Simulation summary

At the LAK on r2SCAN geometries level, an O atom (neighbours Ga at 1.86 Å (which has 4 O), Ga at 1.88 Å (4 O), Ga at 2.20 Å (4 O); 2.91 Å from the defect) at an O vacancy holding one H (charge +1; as H on metal; the missing O was bonded to 1 In, 1 Ga and 1 Zn; nearest metals Zn at 1.7 Å, Ga at 2.0 Å, In at 2.6 Å, Ga at 3.1 Å and Ga at 3.2 Å) in amorphous In-Ga-Zn-O (In:Ga:Zn = 1:3:2) (remark: such values missed their lab check; a learned potential made the glass) shows a C_Q(¹⁷O) of 4.00 MHz and an EFG asymmetry parameter η of 0.59. According to HSE06 on r2SCAN geometries, an O atom (of a hydroxyl; neighbours Ga at 1.85 Å (which has 4 O), In at 2.22 Å (5 O); H at 0.983 Å; 0.98 Å from the defect) at interstitial H (charge -1; as a hydroxyl; nearest metals Ga at 2.3 Å, In at 2.6 Å, Zn at 3.0 Å, Ga at 3.1 Å and In at 3.1 Å) in amorphous InGaZnO4 of low density (4.75 g/cm³) (remark: such values missed their lab check; a learned potential made the glass; metals trap two of the electrons, and in HSE06 such forms are almost never as stable as charge +1; the sign means little, as η is near 1) has a C_Q(¹⁷O) of 6.49 MHz and an EFG asymmetry parameter η of 0.77. According to HSE06 on r2SCAN geometries, an O atom (bonded to 2 In, 1 Ga and 1 Zn; 3.82 Å from the defect) at interstitial H (charge -1; as a hydroxyl; nearest metals Zn at 2.1 Å, Zn at 2.3 Å, Ga at 2.3 Å, In at 2.7 Å and In at 3.0 Å) in amorphous In-Ga-Zn oxide (In:Ga:Zn = 2:1:1) (remark: such values missed their lab check; a learned potential made the glass; it may ionize in a larger cell; metals trap two of the electrons, and in HSE06 such forms are almost never as stable as charge +1) has a C_Q(¹⁷O) of 3.52 MHz. At the DFT (r2SCAN) level, an O atom (bonded to 1 In, 1 Ga and 1 Zn; 3.31 Å from the defect) at interstitial H (charge +1; as a hydroxyl; nearest metals Ga at 2.4 Å, Zn at 2.5 Å, Ga at 3.2 Å, In at 3.3 Å and In at 3.6 Å) in amorphous In-Ga-Zn-O (In:Ga:Zn = 1:1:2) (remark: such values missed their lab check; a learned potential made the glass) shows a C_Q(¹⁷O) of 4.42 MHz and an EFG asymmetry parameter η of 0.48. At the LAK on r2SCAN geometries level, an O atom (bonded to 2 In and 2 Zn; 3.20 Å from the defect) at an O vacancy holding one H (charge +1; as H on metal; the missing O was bonded to 4 In; nearest metals In at 2.1 Å, In at 2.1 Å, In at 2.4 Å, In at 2.5 Å and In at 3.6 Å) in indium zinc oxide (amorphous, 1 In per 1 Zn) (remark: such values missed their lab check; a learned potential made the glass) shows a C_Q(¹⁷O) of -1.69 MHz. At the HSE06 on r2SCAN geometries level, an O atom (bonded to 1 Ga and 3 Zn; 2.95 Å from the defect) at an O vacancy holding one H (charge +1; as H on metal; the missing O was bonded to 1 In, 1 Ga and 2 Zn; nearest metals Zn at 2.0 Å, Zn at 2.0 Å, Ga at 2.2 Å, In at 2.9 Å and Zn at 3.1 Å) in amorphous In-Ga-Zn-O (In:Ga:Zn = 2:1:2) (remark: such values missed their lab check; a learned potential made the glass; includes a lasting rearrangement of the glass) shows a C_Q(¹⁷O) of -2.52 MHz. According to DFT (r2SCAN), an O atom (bonded to 5 In; 2.94 Å from the defect) at an O vacancy holding one H (charge +1; as H on metal; the missing O was bonded to 3 In; nearest metals In at 1.9 Å, In at 2.0 Å, In at 2.9 Å, In at 3.6 Å and In at 3.7 Å) in amorphous In2O3 (remark: such values missed their lab check; a learned potential made the glass) has a C_Q(¹⁷O) of -1.54 MHz and an EFG asymmetry parameter η of 0.84. According to r2SCAN with semicore states, an O atom (bonded to 2 Ga and 1 Zn at 1.87 to 1.91 Å) in amorphous In-Ga-Zn oxide (In:Ga:Zn = 1:2:1) (defect-free, quenched sample 2) (remark: such values missed their lab check; a learned potential made the glass) has a C_Q(¹⁷O) of 5.31 MHz. According to LAK on r2SCAN geometries, an O atom (bonded to 3 Ga; 2.47 Å from the defect) at interstitial H (charge -1; as H on metal; nearest metals Ga at 1.6 Å, Ga at 1.9 Å, Ga at 2.6 Å, Zn at 2.7 Å and Zn at 3.2 Å) in gallium zinc oxide (amorphous, 2 Ga per 1 Zn) (remark: such values missed their lab check; a learned potential made the glass; usually not the lowest form at this charge) has a C_Q(¹⁷O) of 5.22 MHz. According to r2SCAN with semicore states, an O atom (bonded to 1 In, 1 Ga and 1 Zn at 1.86 to 2.18 Å) in amorphous In-Ga-Zn-O (In:Ga:Zn = 3:1:2) (defect-free, quenched sample 6) (remark: such values missed their lab check; a learned potential made the glass) has a C_Q(¹⁷O) of 3.55 MHz. According to DFT (r2SCAN), an O atom (bonded to 3 In; to 3 In and 1 Ga without the defect; 2.81 Å from the defect) at an O vacancy (charge +2; the missing O was bonded to 2 In and 2 Ga; nearest metals Ga at 2.2 Å, In at 2.3 Å, In at 2.5 Å, Ga at 2.8 Å and Zn at 3.3 Å) in amorphous In-Ga-Zn oxide (In:Ga:Zn = 4:1:1) (remark: such values missed their lab check; a learned potential made the glass; includes a lasting rearrangement of the glass) has a C_Q(¹⁷O) of 5.93 MHz and an EFG asymmetry parameter η of 0.18. At the LAK on r2SCAN geometries level, an O atom (bonded to 1 In and 3 Zn; 3.66 Å from the defect) at an O vacancy (charge 0; the missing O was bonded to 4 Zn; nearest metals Zn at 1.7 Å, Zn at 1.8 Å, Zn at 2.0 Å, Zn at 2.1 Å and Zn at 2.8 Å) in amorphous In-Ga-Zn-O (In:Ga:Zn = 1:1:4) (remark: such values missed their lab check; a learned potential made the glass; the sign means little, as η is near 1) shows a C_Q(¹⁷O) of -1.79 MHz.